Simulation summary

compound	system	theory	remark	result
bond scission step CoH(PF$_3$)$_4$* → Co(PF$_3$)$_4$* + H* on the Co/Si-terminated (100) facet of CoSi at an initial coverage of 6.4 Cl* per nm²	1.56 nm² cell	r2SCAN+rVV10//rev-vdW-DF2	the same calculation in rev-vdW-DF2 missed its lab check on clean surfaces' barriers; the slab's lower magnetic state isn't used	activation barrier from the adsorbed reactant 1.21 eV; energy of the transition state relative to the gas-phase reactant 0.61 eV
SiH$_3$Cl* → SiH$_3$* + Cl* on CsCl-type RuSi(110), Ru/Si termination, 2.1 C(CH2)3 per nm² precoverage	0.97 nm² cell, tmm: trimethylenemethane	rev-vdW-DF2	this method missed its lab check on clean surfaces' barriers; it may split as it lands; the barrier may be too high, as the path starts above the reactants' lowest state; the path may rise further; only an estimate, as no saddle converged	activation barrier from the adsorbed reactant 0.64 eV
reaction Ru(CH2CHCHCH2)(PhEt)* → Ru(cyclo[C(CHCH3)CHCHCHCHCH])(CH2CHCHCH2)* + H* on Ru(10-11)	PhEt: ethylbenzene	optB88-vdW//rev-vdW-DF2	the same calculation in rev-vdW-DF2 missed its lab check; an adsorbate's ring lies on the surface, and has nearly left its metal	activation barrier from the adsorbed reactant 0.69 eV
reaction Ni(tmeda)* → Ni(CH3N(CH3)CH2CHN(CH3)CH3)* + H* on Al-terminated NiAl(100)	tmeda: tetramethylethylenediamine	rev-vdW-DF2	this method missed its lab check; the barrier may be too low, as DFT didn't follow the whole path	activation barrier from the adsorbed reactant 1.10 eV
the reaction HCOOH* → HCOO* + H* on Ir(111) precovered with 2.9 PF3 per nm²	1.03 nm² cell	optB88-vdW//rev-vdW-DF2	the same calculation in rev-vdW-DF2 missed its lab check on clean surfaces' barriers	activation barrier from the adsorbed reactant 0.40 eV; reverse activation barrier from the separately adsorbed products 0.97 eV; energy of the transition state less that on the clean surface, both relative to the gas -0.04 eV
surface step CpAlCl2(a) → AlCl2(a) + Cp(a) on an IrAl(110) slab terminated by both Al and Ir	-	r2SCAN+rVV10//rev-vdW-DF2	the same calculation in rev-vdW-DF2 missed its lab check; an adsorbate's ring lies on the surface, and has nearly left its metal	activation barrier from the adsorbed reactant 1.05 eV
dissociation of adsorbed WOI$_3$ into adsorbed WI$_3$ and O on W(110)	-	r2SCAN+rVV10//rev-vdW-DF2	the same calculation in rev-vdW-DF2 missed its lab check; further bonds break past the saddle	activation barrier from the adsorbed reactant 0.14 eV
CH$_3$CH$_2$I* → C$_2$H$_5$* + I* on Rh(111) already carrying 9.9 × 10¹⁴ CO/cm²	1.01 nm² cell	rev-vdW-DF2	this method missed its lab check on clean surfaces' barriers	activation barrier from the adsorbed reactant 0.88 eV; reverse activation barrier from the separately adsorbed products 0.97 eV; energy of the transition state less that on the clean surface, both relative to the gas 0.95 eV
the reaction Si3H8* → SiH3SiH2* + SiH3* on Ni-terminated δ-Ni2Si(100) (axes b < a < c) precovered with 13.4 Si per nm²	1.05 nm² cell	rev-vdW-DF2	this method missed its lab check on clean surfaces' barriers; the surface itself rearranges	activation barrier from the adsorbed reactant 0.65 eV; reverse activation barrier from the separately adsorbed products 2.15 eV; energy of the transition state relative to the gas-phase reactant 0.03 eV
adsorbed HCHO → adsorbed CH$_2$ + adsorbed O on η2-CuAl(001) with Al/Cu termination, lattice axes labelled so that b < c < a	-	r2SCAN+rVV10//rev-vdW-DF2	the same calculation in rev-vdW-DF2 missed its lab check	activation barrier from the adsorbed reactant 0.98 eV; energy of the transition state relative to the gas-phase reactant -1.25 eV
AlH$_2$(CH$_2$CHCH$_2$)(a) → AlH(CH$_2$CHCH$_2$)(a) + H(a) on the Al-terminated (10$\bar{1}$1) face of Ni$_2$Al$_3$	-	RPBE//rev-vdW-DF2	the barrier may be too low, as DFT didn't follow the whole path	activation barrier from the adsorbed reactant 0.56 eV; energy of the transition state relative to the gas-phase reactant -1.22 eV
reaction Mo((CH3)3CN)2(N(CH3)2)2* → Mo((CH3)3CN)(N(CH3)2)2* + (CH3)3CN* on Mo(321) precovered with 1.8 (CH3)3CN per nm²	1.67 nm² cell	RPBE//rev-vdW-DF2	it may split as it lands; the reactant is unbound in this method, so this means little	activation barrier from the adsorbed reactant 1.43 eV
SiH$_3$N(CH$_3$)$_2$* → SiH$_2$N(CH$_3$)$_2$* + H* on the Si-terminated NbSi$_2$(10$\bar{1}$2) surface with 3.9 CH$_3$O/nm² preadsorbed	1.53 nm² cell	RPBE//rev-vdW-DF2	an adsorbed state may be short-lived; the layer rearranges into a higher form than its reference, and a lower one may exist; the top lies below the separated reactants or products	activation barrier from the adsorbed reactant -0.01 eV
reaction Ru(Me-amd)2(CO)2* → Ru(Me-amd)2(CO)* + CO* on Al-terminated RuAl(100) precovered with 13.6 H per nm²	1.61 nm² cell, Me-amd: N,N'-dimethylacetamidinate	r2SCAN+rVV10//rev-vdW-DF2	the same calculation in rev-vdW-DF2 missed its lab check on clean surfaces' barriers; the barrier may be far too high, as the path may not begin at the reactant's lowest pose; the saddle is mainly another motion than the bond's breaking	activation barrier from the adsorbed reactant 1.31 eV; energy of the transition state relative to the gas-phase reactant -2.43 eV; energy of the transition state less that on the clean surface, both relative to the gas -1.03 eV
loss of one H atom from adsorbed CHNH$_2$ to the Co/Si-terminated CoSi$_2$(110) surface, leaving CNH$_2$* and H*	-	rev-vdW-DF2	this method missed its lab check	activation barrier from the adsorbed reactant 0.96 eV
elementary step Ta(NH)I$_3$* → Ta(HI)NI$_2$* on the N termination of ε-TaN(10$\bar{1}$1)	-	r2SCAN+rVV10//rev-vdW-DF2	the same calculation in rev-vdW-DF2 missed its lab check; a pose with a barely broken bond is lower; the path's real top is probably higher; only an estimate, as no saddle converged	activation barrier from the adsorbed reactant 0.77 eV
H loss from Si$_2$H$_6$* to form SiH$_3$SiH$_2$* and H* on the Si-terminated (112) facet of tetragonal-phase WSi$_2$ already carrying 14.5 Si adatoms per nm²	1.24 nm² cell	rev-vdW-DF2	this method missed its lab check on clean surfaces' barriers; the surface itself rearranges; the layer rearranges into a lower form than its reference; an adsorbed state may be short-lived; the search may have missed a lower arrangement of the layer	activation barrier from the adsorbed reactant 0.36 eV
reaction Ni(iPr-amd)2* → Ni(iPr-amd)* + iPr-amd* on Ni/Si-terminated NiSi(111) precovered with 3.9 I per nm²	1.54 nm² cell, iPr-amd: N,N'-diisopropylacetamidinate	r2SCAN+rVV10//rev-vdW-DF2	the same calculation in rev-vdW-DF2 missed its lab check on clean surfaces' barriers; the surface itself rearranges; the layer rearranges into a higher form than its reference, and a lower one may exist; close to its periodic image, so may depend on the cell's size; the path may rise further; a lower path may have been missed; getting through the layer probably has a higher barrier; only an estimate, as no saddle converged	activation barrier from the adsorbed reactant 0.43 eV; energy of the transition state relative to the gas-phase reactant -1.13 eV
reaction Pt(CH3)2(cod)* → Pt(cyclo[CH2CH2CHCHCH2CHCHCH])(CH3)2* + H* on Pt(111)	cod: 1,5-cyclooctadiene	rev-vdW-DF2	this method missed its lab check; it probably has a faster way to split	activation barrier from the adsorbed reactant 0.51 eV; energy of the transition state relative to the gas-phase reactant -1.59 eV
AlHI$_2$* → AlHI* + I* on Al/Cu-terminated θ-CuAl$_2$(101)	-	rev-vdW-DF2	this method missed its lab check	activation barrier from the adsorbed reactant 0.00 eV; energy of the transition state relative to the gas-phase reactant -1.75 eV
reaction H2* → 2 H* on Si-terminated NiSi2(111) precovered with 7.8 H per nm²	1.15 nm² cell	rev-vdW-DF2	this method missed its lab check on clean surfaces' barriers; DFT didn't follow the whole path	activation barrier from the adsorbed reactant 1.05 eV; reverse activation barrier from the separately adsorbed products 0.83 eV; energy of the transition state relative to the gas-phase reactant 1.00 eV; energy of the transition state less that on the clean surface, both relative to the gas 0.25 eV
Br transfer from adsorbed SiBr$_2$I$_2$ to the Mo/Si-terminated tetragonal MoSi$_2$(110) surface to give SiBrI$_2$* and Br*	-	optB88-vdW//rev-vdW-DF2	the same calculation in rev-vdW-DF2 missed its lab check; the barrier may be too low, as DFT didn't follow the whole path	activation barrier from the adsorbed reactant 0.23 eV; energy of the transition state relative to the gas-phase reactant -2.77 eV
the reaction Al(N(CH3)2)3I* → Al(N(CH3)2)3* + I* on Al-terminated D023-ZrAl3(110)	-	RPBE//rev-vdW-DF2	-	activation barrier from the adsorbed reactant 0.64 eV
reaction Hf(N(CH3)2)2(NH3)(Cp)* → Hf(N(CH3)2)(NH3)(Cp)* + N(CH3)2* on Hf/N-terminated HfN(100)	-	RPBE//rev-vdW-DF2	the barrier may be too low, as DFT didn't follow the whole path	activation barrier from the adsorbed reactant 0.70 eV